compound & symmetry & method & density ρ [g cm⁻³] & mean nearest-neighbour distance [Å] & a [Å] & cell parameter along the b axis [Å] & cell length c [Å] & β angle of the conventional unit cell [°] \\
\hline
Zr$_{6}$AlGa$_{2}$N$_{3}$ & C2/m & DFT (r2SCAN) & 6.465 & 2.434 & 5.635 & 9.761 & 7.305 & 104.9 \\